formula & space group & system & method & remark & result \\
\hline
As1 Cs2 Na1 & #194 & - & r²SCAN+rVV10 & - & bulk over shear modulus 1.73; longitudinal sound speed 2.57 km/s; transverse sound speed 1.47 km/s; mean sound speed 1.63 km/s; Debye temperature 143 K; minimum lattice thermal conductivity 0.27 W/(m K) \\
L12 TmAl$_{3}$ & - & - & r2SCAN meta-GGA & - & elastic constant (C11) 183 GPa; elastic constant (C12) 39.0 GPa; elastic constant (C44) 74.2 GPa \\
Ge1 Pd4 & #65 & - & r2SCAN meta-GGA & - & absorption of a small sphere in water (400 to 700 nm) 18 μm²/μm³; absorption of a small sphere in water (700 to 1350 nm) 6.1 μm²/μm³ \\
Al3 Ge2 Pt1 Zr3 & #189 & - & r2SCAN meta-GGA & - & mean Bader charge (Zr) 1.40 e; mean Bader charge (Pt) -3.93 e; mean Bader charge (Al) 1.46 e; mean Bader charge (Ge) -2.33 e \\
Ag2 Cu1 & #139 & - & r2SCAN meta-GGA & - & nearest neighbours (Cu–Cu) 2.46 Å; nearest neighbours (Cu–Ag) 2.69 Å; nearest neighbours (Ag–Ag) 2.89 Å \\
NpBr4 & P2/c & - & r²SCAN+rVV10 & - & other spins edge below the valence band top 0.45 eV; other spins edge above the conduction band bottom 0.91 eV \\
Ag1 F7 Sr3 & #63 & - & r2SCAN meta-GGA & - & calculated band gap 2.9 eV \\
ScC & Pnma & - & r2SCAN meta-GGA & - & wavelength (dip in reflectance) 440 nm; reflectance (dip in reflectance) 27 % \\
Ag3 F7 Zr1 & #8 & - & r2SCAN meta-GGA & - & hole mass (at 4° from a) 4.4 m_e \\
Fe1 La1 P2 Rh1 & #119 & - & r2SCAN meta-GGA & - & elastic constant (C11) 201 GPa; elastic constant (C12) 65.9 GPa; elastic constant (C13) 86.3 GPa; elastic constant (C33) 98.2 GPa; elastic constant (C44) 45.2 GPa; elastic constant (C66) 41.0 GPa \\
Ge2 Nd3 Ru2 & #57 & - & r2SCAN meta-GGA & - & nearest neighbours (Ru–Ge) 2.55 Å; nearest neighbours (Nd–Ru) 2.87 Å \\
TlB3O5 & C2/c & - & r2SCAN meta-GGA & - & elastic constant (C11) 126 GPa; elastic constant (C12) 59.6 GPa; elastic constant (C13) 55.3 GPa; elastic constant (C22) 220 GPa; elastic constant (C23) 33.7 GPa; elastic constant (C33) 131 GPa \\
CaMg6In6 & Immm & - & r2SCAN meta-GGA & - & plasma frequency 4.80 eV; rms Fermi velocity 8.15 ×10⁵ m/s; resistivity times mean free path 18.5 ×10⁻¹⁶ Ω m²; lowest plasma frequency 4.06 eV; highest plasma frequency 5.13 eV; resistivity times mean free path along best axis 16.3 ×10⁻¹⁶ Ω m² \\
Ir1 Mg1 Rh2 & #65 & - & r2SCAN meta-GGA & - & interband ε2 (0.5 eV) 96; interband ε2 (0.75 eV) 91; interband ε2 (1 eV) 61; interband ε2 (1.25 eV) 42; interband ε2 (1.5 eV) 37; interband ε2 (2 eV) 22 \\
La$_{3}$CmO$_{7}$ & #63 & - & r2SCAN meta-GGA & - & electrons per atom (filled shells, Cm 5f) 6.8; band centre from the valence band top (filled shells, Cm 5f) -2.54 eV; electrons per atom (filled shells, O 2p) 4.7; band centre from the valence band top (filled shells, O 2p) -2.52 eV \\
Al1 C1 Nb1 Ti1 & #186 & - & r2SCAN meta-GGA & - & field gradient Vzz (Ti) 2.16 ×10²¹ V/m²; field gradient's asymmetry (Ti) 0.00; quadrupole coupling size (Ti) 12.9 MHz; highest NQR line (Ti) 2.77 MHz; field gradient Vzz (Nb) 3.68 ×10²¹ V/m²; field gradient's asymmetry (Nb) 0.00 \\
Cd1 Ce3 Rb3 S8 & #166 & - & HSE06 hybrid DFT & - & calculated least direct gap 1.09 eV \\
C$_{6}$H$_{6}$ClCuNO$_{3}$ & #2 & - & r²SCAN+rVV10 & - & electron mass (along a) 16 m_e \\
La8ZnAl2 & Immm & - & r2SCAN meta-GGA & - & mean Bader basin volume (La) 30.3 Å³; mean Bader basin volume (Zn) 31.9 Å³; mean Bader basin volume (Al) 33.6 Å³ \\
Al8 Ni3 Y3 & #12 & - & r2SCAN meta-GGA & - & mean Bader basin volume (Y) 15.5 Å³; mean Bader basin volume (Ni) 24.7 Å³; mean Bader basin volume (Al) 15.1 Å³ \\
uranium trioxide & #19 & - & r2SCAN meta-GGA & - & electron density of states mass 32 m_e; effective density of conduction states at 300 K 4.5e+21 per cm³; distance to the next conduction band 0.00 eV; hole mass 2.4 m_e; hole density of states mass 4.2 m_e; effective density of valence states at 300 K 2.2e+20 per cm³ \\
V4Mn5Ru & P4/mmm & - & r2SCAN meta-GGA & metallic, and in good metals electrons carry most of the heat & bulk over shear modulus 1.45; longitudinal sound speed 5.42 km/s; transverse sound speed 3.25 km/s; mean sound speed 3.60 km/s; Debye temperature 451 K; minimum lattice thermal conductivity 1.2 W/(m K) \\
C$_{20}$H$_{16}$N$_{4}$O$_{16}$Pr$_{2}$ & #2 & - & r²SCAN+rVV10 & - & electrons per atom (filled shells, C 2p) 2.4; band centre from the valence band top (filled shells, C 2p) -5.04 eV; electrons per atom (filled shells, O 2p) 4.8; band centre from the valence band top (filled shells, O 2p) -3.39 eV \\
MgZn5Ga6 & P2/m & - & r2SCAN meta-GGA & - & reflectance (450 nm) 90 %; reflectance (550 nm) 88 %; reflectance (633 nm) 87 %; reflectance (650 nm) 86 % \\
C$_{26}$H$_{32}$Cl$_{2}$N$_{4}$NiO$_{2}$ & #2 & - & r²SCAN+rVV10 & - & mean Bader basin volume (N) 13.2 Å³; mean Bader basin volume (H) 5.1 Å³; mean Bader basin volume (Ni) 9.6 Å³; mean Bader basin volume (C) 10.2 Å³; mean Bader basin volume (O) 16.0 Å³; mean Bader basin volume (Cl) 33.6 Å³ \\
Al1 Ga1 Ir1 Ru1 & #216 & - & r2SCAN meta-GGA & - & energy of formation -0.7 eV/atom \\
Ca2 Ir1 Pt1 Sn4 & #38 & 119Sn Mössbauer parameters & r2SCAN meta-GGA & - & mean isomer shift against CaSnO3 or SnO2 1.87 mm/s \\
Co1 Fe1 Si2 Y2 & #115 & - & r2SCAN meta-GGA & - & permittivity at 633 nm (ε1) -1.4; permittivity at 633 nm (ε2) 12 \\
Ga1 Ni1 Sn1 & #216 & - & r2SCAN meta-GGA & - & shear modulus 46.5 GPa; Young's modulus 122 GPa; Poisson ratio 0.31; density 7.95 g/cm³; hydrostatic bulk modulus 109 GPa; universal anisotropy index 0.00 \\
Ti5Ta2FeCo2 & P4/mbm & - & r2SCAN meta-GGA & - & mean Bader basin volume (Ti) 10.7 Å³; mean Bader basin volume (Ta) 21.4 Å³; mean Bader basin volume (Fe) 19.2 Å³; mean Bader basin volume (Co) 17.5 Å³ \\
Al3 Os1 Y10 & #194 & - & r2SCAN meta-GGA & - & energy of formation -0.3 eV/atom \\
Cu2 S4 Ti1 & #74 & - & r2SCAN meta-GGA & - & resistivity times mean free path along worst axis 221 ×10⁻¹⁶ Ω m² \\